MgAg2SiTe4 [I-42m, no. 121], uniaxial strain ε = -1.5% along [110] by N12 -> volume 30 Å³ per atom
Fe3Al [I4/mmm, no. 139], -1% biaxial strain parallel to (001) by DFT (PBEsol) -> density of states within about 0.2 eV of the Fermi level 0.979 states/eV per atom, spin polarisation near the Fermi level -35.51 %, largest spin moment on one atom 2.300 μB, energy relative to the unstrained cell 1.402 meV/atom, mean in-plane stress, positive in tension -1.346 GPa [measured: unstrained Fe3Al (D03, Fm-3m): ordered moment 2.14 μB (for Fe, the other Fe site, not Fe1)]